DFT results

At the GGA-PBEsol level, Cd1 Li4 N2 [C2/m, no. 12] (remark: doubtful: it relaxed to a cell whose proportions differ from the given one's by over 8%; without LO-TO splitting) shows a top optical phonon of 628 cm-1.

At the r²SCAN level, Co7In [Fm-3m] shows a largest spin moment on one atom of 1.903 μB.

According to r²SCAN, As1 Cu3 Se4 [Pm, no. 6] has a volume of 21.7 Å³/atom.

At the r²SCAN level, ZrAg3 [P4/nmm] shows a density of 9.174 g/cm³, a mean distance to the nearest neighbour of 2.919 Å, a lattice constant a of 3.020 Å, a lattice constant c of 16.46 Å and a mean distance from the Zr site to its 12 nearest neighbours of 3.078 Å.

According to PET-OMat-S (machine-learned potential), Cd1 Ga1 Sb1 Se1 [R3m, no. 160] has a shear modulus (Hill average) of 20.14 GPa, a Young's modulus (Hill average) of 52.15 GPa, an elastic constant C11 of 72.11 GPa, an elastic constant C12 of 28.38 GPa, an elastic constant C13 of 24.34 GPa and an elastic constant C33 of 83.23 GPa.

At the r²SCAN level, Cr2 P1 Pt1 W1 [P4/mmm, no. 123] shows a volume of 16.2 Å³/atom.

According to PET-OMAD-S (machine-learned potential), Ag3 Pt4 Sn1 [I4/mmm, no. 139] (+2.4% biaxial strain in the (110) plane) has an energy relative to the unstrained cell of 12.51 meV/atom and a mean in-plane stress, positive in tension of 5.240 GPa.

According to GGA-PBEsol, tantalum phosphide [I4_1md, no. 109] (+1.5% biaxial strain in the (100) plane) (remark: doubtful: two programs disagree under PBEsol) has an extinction coefficient at 589 nm of 2.484.

At the EAM (force field) level, Ag1 Ni1 Pd6 [P4/mmm, no. 123] (+1% uniaxial strain along [001]) shows an energy relative to the unstrained cell of 0.350 meV/atom and a uniaxial stress, positive in tension of 0.772 GPa.

At the HSE12s level, Co3 Ni1 Pd4 [Pmm2, no. 25] (-1% uniaxial strain along [010]) shows a net moment of 1.15 μB/atom.

At the rVV10 level, B1 In2 Pd6 [Fm-3m, no. 225] shows a density of states within about 0.2 eV of the Fermi level of 0.385 states/eV per atom.

According to r²SCAN, Be1 Br6 Ge1 K1 Na1 [R3, no. 146] has an energy of formation of -1.37 eV/atom.

At the HSE level, Al1 C1 Sc2 Sn1 [P4/mmm, no. 123] shows a calculated band gap of 0.00 eV.

At the LDA level, C12H36Cl12O6S6Tc3 [P-1, no. 2] (at 3 GPa) (remark: doubtful) shows a hole mass (harmonic mean over directions) of 5.392 m_e.

At the MS1 level, C1 N1 Si2 V4 [P-3m1, no. 164] shows a density of states within about 0.2 eV of the Fermi level of 0.634 states/eV per atom.

At the r²SCAN level, Cr1 Mo4 Ni1 [P3m1, no. 156] (on the lattice of WMo4Ni) (remark: doubtful: the run may have ended in a false, metastable or unconverged electronic or spin state) shows a density of states within about 0.2 eV of the Fermi level of 1.150 states/eV per atom and a largest spin moment on one atom of 0.002 μB.